Simulation summary

When a substitutional Sb impurity at the Ga site in GaAs (charge +2, atom: As with 3 Ga at 2.50 Å and 1 Sb at 2.62 Å, 2.6 Å from the defect) is calculated with r²SCAN, the Bader charge of As (ground state) is -0.54 e and the change in the Bader charge of As (from the perfect crystal) is 0.13 e.
When an As-on-Ga antisite in CuAu-I ordered In0.5Ga0.5As (In and Ga in alternate (001) planes (the real alloy is mostly random), charge 0) is calculated with r²SCAN, the Bader charge of As (one atom 0.0 Å from the defect's centre) is 0.25 e, the Bader charge of As (mean over 4 atoms 2.6 Å from the defect's centre) is -0.58 e, the Bader charge of In (mean over 2 atoms 4.1 Å from the defect's centre) is 0.70 e, the Bader charge of Ga (mean over 2 atoms 4.2 Å from the defect's centre) is 0.68 e, the Bader charge of In (mean over 6 atoms 4.2 Å from the defect's centre) is 0.70 e and the Bader charge of Ga (mean over 2 atoms 4.3 Å from the defect's centre) is 0.67 e.
When O on As's site in zinc-blende AlAs (F-43m) (charge -1) is calculated with r²SCAN, the Bader charge of As (mean over 2 atoms 3.9 Å from the defect's centre) is -1.97 e, the Bader charge of Al (one atom 3.9 Å from the defect's centre) is 1.99 e, the Bader charge of Al (mean over 2 atoms 4.1 Å from the defect's centre) is 1.98 e, the Bader charge of As (mean over 2 atoms 4.2 Å from the defect's centre) is -1.94 e, the Bader charge of As (mean over 2 atoms 4.9 Å from the defect's centre) is -2.00 e and the Bader charge of Al (mean over 2 atoms 5.4 Å from the defect's centre) is 1.98 e.
When As_Ga at the (0001) I1 stacking fault in GaN (P6_3mc) (charge 0) is calculated with r²SCAN, the Bader charge of As (on the site nearest the fault plane) is 1.34 e, the distance from As to its nearest atom (on the site nearest the fault plane) is 1.94 Å, the Bader charge of As (far from the fault) is 1.35 e, the distance from As to its nearest atom (far from the fault) is 1.944 Å and the relaxation volume (far from the fault) is 6.3 Å³.